{"formula": "Sr4TiMo3O12", "sg": "P4/mmm", "xc": "r²SCAN", "E_form [eV/atom]": -2.84}
{"formula": "orthorhombic InNi3Y3Sb2", "sg": "Imm2", "xc": "r²SCAN", "E_form [eV/atom]": -0.76}
{"formula": "monoclinic TaDyPbSrO6", "sg": "P2_1/c", "xc": "r²SCAN", "E_form [eV/atom]": -3.04}
{"formula": "cubic MnPo", "sg": "F-43m", "xc": "r2SCAN+rVV10", "E_form [eV/atom]": -0.23}
{"formula": "CdZn3Mn4S8", "sg": "P-4", "xc": "r²SCAN", "E_form [eV/atom]": -1.02}
{"formula": "orthorhombic zinc oxide", "sg": "Pnma", "xc": "r2SCAN+rVV10", "E_form [eV/atom]": -1.61, "experiment": "ZnO (wurtzite, P63mc): formation enthalpy -350 kJ/mol (300 K)"}
{"formula": "orthorhombic AgGe2AsP2", "sg": "Cmc2_1", "xc": "HSE06+D3", "E_form [eV/atom]": 0.03}
{"formula": "rhombohedral Re3ON", "sg": "R-3m", "xc": "r²SCAN", "E_form [eV/atom]": -0.40}
{"formula": "cubic In4ON3", "sg": "P-43m", "xc": "r2SCAN+rVV10", "E_form [eV/atom]": -0.40}
{"formula": "hexagonal Nb2TiInO6", "sg": "P6_3/mcm", "xc": "r²SCAN", "E_form [eV/atom]": -2.45}
{"formula": "cubic Pd20Pm3P6", "sg": "Fm-3m", "xc": "r²SCAN", "E_form [eV/atom]": -0.75}
{"formula": "cubic NiMg6O8", "sg": "Fm-3m", "xc": "HSE06", "E_form [eV/atom]": -2.43}
{"formula": "cubic Al4Cr", "sg": "Im-3m", "xc": "GGA-PBEsol", "E_form [eV/atom]": 0.02, "experiment": "Al4Cr (ε): formation enthalpy -85.9 kJ/mol"}
{"formula": "ZnAl2GeAs4", "sg": "I-42m", "xc": "r²SCAN", "E_form [eV/atom]": -0.42}
{"formula": "Mg2AlSiB4", "sg": "P-6m2", "xc": "r²SCAN", "E_form [eV/atom]": -0.08}
{"formula": "trigonal RhH3", "sg": "P-3m1", "xc": "r2SCAN+rVV10", "E_form [eV/atom]": 0.09}
{"formula": "rhombohedral K3NaCaC3N6", "sg": "R-3m", "xc": "r²SCAN", "E_form [eV/atom]": -0.75}
{"formula": "monoclinic VTiZn3N5", "sg": "P2_1", "xc": "r²SCAN", "E_form [eV/atom]": -0.78}
{"formula": "orthorhombic Cu6SrO4", "sg": "Pbcn", "xc": "r2SCAN+U", "E_form [eV/atom]": -1.00}
{"formula": "YZr2Ni3InBi2", "sg": "Imm2", "xc": "r2SCAN+rVV10", "E_form [eV/atom]": -0.61}
{"formula": "orthorhombic Ba2HgB2O6", "sg": "Pbcn", "xc": "r2SCAN0", "E_form [eV/atom]": -2.50}
{"formula": "orthorhombic Re2BaSi2", "sg": "Fddd", "xc": "r²SCAN", "E_form [eV/atom]": -0.10}
{"formula": "trigonal V3Hf4C3Cl7F", "sg": "P3m1", "xc": "r²SCAN", "E_form [eV/atom]": -1.62}
{"formula": "rhombohedral SnCa3Te4", "sg": "R-3m", "xc": "r2SCAN+rVV10", "E_form [eV/atom]": -1.49}